Compound  Case  Theory  Remark  (+2/+1) charge transition level above the VBM of amorphous ZrO₂ [eV]
O vacancy near the amorphous ZrO₂/amorphous Al₂O₃ interface  4.1 Å into the amorphous Al2O3 from interface 1, at a site bonded to 3 Al  HISS  one site in one model; a nearby site is lower; a lower state of another sort isn't counted; includes a wider rearrangement of the stack; not converged with the cell's size; a lower structure may be missing; the same calculation in HSE06 missed its lab check  4.88